Computed values

Compound	Case	Functional	Remark	Lattice thermal conductivity at 200 K [W/(m K)]	Lattice thermal conductivity at 400 K [W/(m K)]	Lattice thermal conductivity at 600 K [W/(m K)]
monoclinic gallium sesquioxide	B at the Ga position (BGa), 1 × 10²⁰ neutral defects per cm³, boron relaxed away from the tetrahedral gallium site, mean over crystal directions	r2SCAN + T-matrix and Boltzmann transport	this method missed its lab check	25.1	12.0	8.01